First-principles data

Q: What does rev-vdW-DF2 give for Mo(CO)4* dissociation into Mo(CO)3* and CO* on Mo(321)?
A: The Mo–C distance in the transition state, breaking bond is 2.82 Å, the modulus of the imaginary harmonic frequency of the transition structure on a rigid slab is 70 cm⁻¹, the Bader charge on the adsorbate in the transition state (net) is -3.65 e and the ZPE difference between transition state and initial state is -0.03 eV.